{"formula": "amorphous InGaZnO4 with 6.9 OH per nm²", "case": "band of the symmetric Si-Cl stretch of Cl bonded to Si (mixed with the skeletal bend at Si bonded to two Cl, O and Si; the 3rd highest in wavenumber of 3 such; one mode per cell) at the reacting site before the step O-H* + O-Si(SiCl3)Cl2* → (O)2Si(SiCl3)Cl* + HCl (earlier: Si2Cl6 binds at O-H and loses Cl as HCl; SiCl3 = trichlorosilyl), 1.2 nm² cell", "xc": "r2SCAN+rVV10", "remark": "not checked against measurements; one small patch, and a learned potential made the glass", "absolute IR intensity A per cell (E-field perpendicular to the surface) [km/mol]": 14}
{"formula": "bare Si0.5Ge0.5(100), with buckled dimers (p(2×2))", "case": "N atom (bonded to 2 C and Hf, and to Si of the surface; one of 2 alike) of intact adsorbed Hf(NMe2)4, coverage 0.82 per nm²", "xc": "PBEsol ΔSCF on r2SCAN+rVV10 geometries", "remark": "its lab check passed, but had no case like this; one random arrangement of the alloy; a bond of the surface opens", "N 1s binding energy (referenced to the vacuum level of the adsorbate-free surface, calibrated to one measured line) [eV]": 404.28}
{"formula": "protonolysis reaction SiCl4(g) + (CH3)2NNH2(g) → SiCl3NHN(CH3)2(g) + HCl(g)", "xc": "transition-state theory with Eckart tunneling on ωB97M-V//ωB97X-D3(BJ)", "remark": "this method missed its lab check on rates", "log10 per-collision reaction probability (HPL, 100 °C)": -15.1, "log10 per-collision reaction probability (HPL, 200 °C)": -13.1, "log10 per-collision reaction probability (HPL, 300 °C)": -11.8, "log10 per-collision reaction probability (HPL, 400 °C)": -10.9}
{"formula": "H interstitial near the amorphous La2O3/amorphous HfO2 interface", "case": "0.7 Å into the amorphous La2O3 from interface 1, bonded to 1 O at charge +1, bonded to 1 Hf + 2 La at charge -1", "xc": "HSE06", "remark": "one site in one model; a metastable level; not converged with the cell's size; this method missed its lab check", "Fermi level above the amorphous La2O3 VBM at which charge states 0 and -1 have equal formation energy [eV]": 1.09, "depth of the (0/-1) defect level below the conduction band edge of amorphous La2O3 [eV]": 3.64, "Fermi level above the amorphous HfO2 VBM at which charge states 0 and -1 have equal formation energy [eV]": 1.77, "depth of the (0/-1) defect level below the conduction band edge of amorphous HfO2 [eV]": 3.78}
{"formula": "cubic ordered In0.25Al0.75As", "sg": "P-43m", "case": "substitutional Sc impurity at the In site (Sc_In), an ordered alloy, with the pure elements as reservoirs", "xc": "rev-vdW-DF2 with HSE06 band edges", "remark": "not checked against measurements", "defect formation enthalpy with the Fermi energy at midgap [eV]": -0.93, "most stable charge state with the Fermi level at midgap [e]": 0.00}
{"formula": "amorphous In-Ga-Zn oxide (In:Ga:Zn = 4:1:1)", "case": "In atom (bonded to 5 O; 2.96 Å from the defect) at interstitial H (charge -1; as a hydroxyl; nearest metals Zn at 2.3 Å, In at 2.6 Å, In at 2.6 Å, Zn at 2.9 Å and In at 3.0 Å)", "xc": "HSE06 on r2SCAN geometries", "remark": "such values missed their lab check, which had only other elements; a learned potential made the glass; it may ionize in a larger cell; metals trap two of the electrons, and in HSE06 such forms are almost never as stable as charge +1", "¹¹⁵In C_Q [MHz]": 286}
{"formula": "H-terminated Ge(001)-(2×1)", "case": "reaction Cl(g) + H* → HCl(g) (abstraction by a radical) at a surface Sn atom next to Ge, 2.56 nm² cell", "xc": "HSE06-D3(BJ)//r2SCAN+rVV10 with a CCSD(T) cluster correction", "remark": "not checked against measurements", "ΔE_rxn from the separated reactants to the separated products [eV]": -1.62, "reaction energy from separated reactants to adsorbed products, before desorption [eV]": -1.81, "energy cost of desorbing the gaseous product from the surface [eV]": 0.18}
{"formula": "ordered Hf0.5Zr0.5O2", "sg": "Pc", "case": "Si-Sc pair (Si_Hf–Sc_Hf), polar orthorhombic phase, Hf and Zr in alternate (001) planes, charge 0, spin 1/2, about C1 symmetry, nucleus: Si with 6 O at 1.76 to 1.88 Å, part of the defect, 1.76 Å from the atom with the most spin", "xc": "r2SCAN on HSE06 geometries", "remark": "a lower, rearranged state exists", "Voronoi spin population of the atom [electrons]": -0.013}
{"formula": "gas-phase reaction MoOCl4 + C6H5OH → Mo(OC6H5)(OH)Cl4", "case": "second reactant: a molecular model of a phenolic hydroxyl; surface modeled: an oxidised carbon mask, or a resist", "xc": "PBE0-D3(BJ)//ωB97X-D3(BJ)", "remark": "not checked against measurements", "enthalpy of reaction at 298 K [kJ/mol]": 12.7}
{"formula": "β-Ga2O3", "sg": "C2/m", "case": "Li on Ga's site next to Sn on Ga's site, charge +1, spin 1, on the Ga site with 4 O at a mean 1.84 Å and the Ga site with 6 O at a mean 2.00 Å, about Cs symmetry, nucleus: Ga with 4 O at 1.81 to 1.89 Å, 1.89 Å from the atom with the most spin, mean of 2 alike", "xc": "DD-PBE0 on HSE06 geometries", "remark": "the sign means little, as η is near 1", "e²qQ/h for ⁶⁹Ga [MHz]": 24.0}
{"formula": "TiN", "sg": "Fm-3m", "case": "ordered alloy with Cr on 1 of 8 Ti sites, neutral Ti7CrN8 cell of symmetry Fm-3m, in tension along [100], other stresses relaxed", "xc": "r2SCAN", "remark": "the structure may change to another form before the highest stress; the magnetic moment jumps along the path", "stored elastic energy at 7.5% elongation [meV atom⁻¹]": 67.4, "stored elastic energy at 10% elongation [meV atom⁻¹]": 101.8, "stored elastic energy at 12.5% elongation [meV atom⁻¹]": 138.1, "stored elastic energy at 15% elongation [meV atom⁻¹]": 176.8, "stored elastic energy at 17.5% elongation [meV atom⁻¹]": 216.8, "stored elastic energy at 20% elongation [meV atom⁻¹]": 256.9}
{"formula": "near-interfacial V_O in an amorphous La2O3/SiO2 bilayer, both layers amorphous", "case": "5.8 Å into the amorphous SiO2 from interface 2, at a site bonded to 2 Si", "xc": "r2SCAN", "remark": "one site in one model; a metastable level in HSE06; the same calculation in HSE06 missed its lab check", "Fermi level above the amorphous La2O3 VBM at which charge states +1 and 0 have equal formation energy [eV]": 0.73}
{"formula": "amorphous InGaO_x (In/Ga = 2/1)", "case": "O atom (bonded to 2 In and 1 Ga; 2.83 Å from the defect) at an O vacancy (charge 0; the missing O was bonded to 1 In and 2 Ga; nearest metals In at 1.8 Å, Ga at 1.8 Å, Ga at 2.7 Å, Ga at 3.0 Å and In at 3.6 Å)", "xc": "r2SCAN", "remark": "such values missed their lab check; a learned potential made the glass; the structure isn't a minimum in HSE06; it may ionize in a larger cell", "C_Q(¹⁷O) [MHz]": 5.36, "electric-field-gradient (EFG) asymmetry η": 0.40}
{"formula": "alpha-Al2O3", "case": "Mo interstitial (Mo_i), net spin 1 μB at charge -1 and 0 μB at charge -2", "xc": "r2SCAN", "remark": "one charge is never the lowest (negative U); such values missed their lab check", "PL band width W(0 K) for hole capture by the -2 state [eV]": 0.68}
{"formula": "interstitial O near the interface of SiO2 on Si3N4", "case": "1.4 Å into the amorphous Si3N4 from interface 2, bonded to 2 Si at charge +2, bonded to 2 Si at charge -2", "xc": "r2SCAN", "remark": "one site in one model; shallow levels aren't counted; includes a wider rearrangement of the stack; its depth differs with its charge", "stable charge state q at EF = EV (amorphous Si3N4) [e]": 1, "stable charge state with the Fermi level at the conduction band minimum of a-Si3N4 [e]": -2}
{"formula": "rutile GeO2:Cl (P42/mnm) with Cl_O on 2.08% of O sites, 1.5×10²¹ cm⁻³", "case": "periodic array of neutral dopants, at the undoped r2SCAN lattice, no spin-orbit coupling", "xc": "LAK on r2SCAN geometries", "remark": "not checked against measurements", "Fermi energy EF above the conduction-band minimum (CBM) [eV]": 1.230}
{"formula": "silicon (amorphous, hydrogenated, 10 at.% H, cell formula H12Si108)", "case": "reaction Si-Si + HCl → Si-Cl + H-Si of one molecule with one Si-Si bond, mean over 3 typical bonds", "xc": "r2SCAN on r2SCAN+rVV10 geometries", "remark": "the same calculation in r2SCAN+rVV10 missed its lab check on reaction energies; a learned potential made the glass; some cells of the glass have a lower form; many such bonds gave no path; at some sites the attacked bond doesn't fully break", "energy of reaction from the separated gas molecule and glass, negative when energetically favored [eV]": 0.69}
{"formula": "gaseous RhOCl(PF3)2", "xc": "ωB97X-D3(BJ)", "remark": "a species has a lower, rearranged form", "permanent electric dipole moment (μ) [D]": 1.02}
{"formula": "first intermediate in the cleavage of the Si–Ge bond of the SiGe cluster model Si(GeH3)(OH)2-GeH3 by OH⁻ in water", "case": "6 further explicit waters, etchant at 1 mol/L, associative path; at this point: adduct", "xc": "B3LYP-D4/C-PCM", "Si-Ge bond distance (bond to the leaving group) [Å]": 2.436}
{"formula": "pristine (111) facet of Pt", "case": "ordered monolayer of the phosphonic acid C10H6F17O3P (R-PO(OH)2 → RPO3H* + ½ H2, R = 1H,1H,2H,2H-perfluorodecyl)", "xc": "rev-vdW-DF2", "remark": "not checked against measurements; a small difference, which magnifies errors", "reaction energy per additional molecule as coverage goes from 2.50 to 3.00 nm⁻² (negative if favourable) [eV]": -1.8, "reaction energy per additional molecule as coverage goes from 3.00 to 3.75 nm⁻² (negative if favourable) [eV]": -1.1}
{"formula": "hydrogenated amorphous SiC with 42 atomic percent hydrogen (simulated as Si40C44H60)", "case": "reaction Si-C + H2S → Si-SH + H-C of one molecule with one Si-C bond, at one 1.88 Å bond picked as typical, with the attacked Si bonded to 4 C, and the leaving C to 2 H and 2 Si at angles of 107°, 108° and 111° to the bond, before the molecule comes", "xc": "r2SCAN+rVV10", "remark": "the glass is a bond-switching model", "Bader atomic charge Q of the attacked silicon centre [e]": 2.72, "QTAIM charge of the leaving C atom [e]": -1.46}
{"formula": "wurtzite Al0.67Sc0.33N(0001) film sandwiched between two Pt(111) electrodes under short-circuit boundary conditions", "case": "8 cation planes thick, ordered alloy with zigzag chains of the rarer cation, fcc Pt strained to fit the film, abrupt single-domain model, polarized from bottom to top, with one added N atom in the layer of cation plane 2 from the bottom, one per 55 Å², neutral cell", "xc": "RPBE on r2SCAN+rVV10 geometries", "remark": "not checked against measurements", "formation energy of the inserted nitrogen atom relative to N2 at 0 K, uncorrected [eV]": 3.03}
{"formula": "amorphous InZnO_x (In/Zn = 1/2)", "case": "O atom (bonded to 2 In and 2 Zn; 2.96 Å from the defect) at an O vacancy holding one H (charge -1; as H on metal; the missing O was bonded to 4 Zn; nearest metals Zn at 1.7 Å, Zn at 1.7 Å, Zn at 1.9 Å, Zn at 2.3 Å and Zn at 3.2 Å)", "xc": "LAK on r2SCAN geometries", "remark": "such values missed their lab check; a learned potential made the glass; it may ionize in a larger cell; metals trap two of the electrons, and in HSE06 such forms are almost never as stable as charge +1", "C_Q(¹⁷O) [MHz]": -2.78}
{"formula": "reaction intermediate for the protolytic cleavage Pt(OH)F5 + H2O → Pt(OH)2F4 + HF (gas phase)", "case": "triplet, whose only reacting bonds are the old Pt-F and the new H-F", "xc": "ωB97X-D3(BJ)", "r_H–F (bond formed during the reaction) [Å]": 0.96, "Mayer bond order (MBO) of the H–F bond created during the reaction": 0.86}